Crystal; Theory; Remark; log10 of the reverse rate coefficient in s⁻¹ per surface site at 300 °C, for unit coverages of the reacting species
the reaction Zn(C2H5)Cl* → ZnCl* + C2H5* on Mo(110); harmonic transition-state theory on r2SCAN+rVV10//rev-vdW-DF2; "the same calculation in rev-vdW-DF2 missed its lab check on barriers; only an estimate, as no saddle converged; a reactant or product has no intact minimum"; -9.7